Formula; Symmetry; Case; Functional; C nearest-neighbour distance at the dislocation core [Å]; Löwdin charge on C at the dislocation core [e]; Separation between the most favourable binding site and the centre of the dislocation core [Å]; Excess Voronoi volume of its most stable site in the clean dislocation core [%]
iridium (Ir); Fm-3m, cubic; C interstitial at the 60° 1/2⟨110⟩ dislocation, Burgers vector b = 1/2⟨110⟩, ξ = ⟨110⟩, glide on (111), linear defect density of 1 per 8.1 Å; PBEsol; 1.92; -0.61; 5.6; 5.2
iron (Fe); Im-3m, cubic; interstitial carbon atom at the 1/2⟨111⟩ edge dislocation, Burgers vector b = 1/2⟨111⟩, ξ = ⟨112⟩, glide on (110), linear defect density of 1 per 7.0 Å; RPBE; 1.9; -1.00; 1.8; 5.7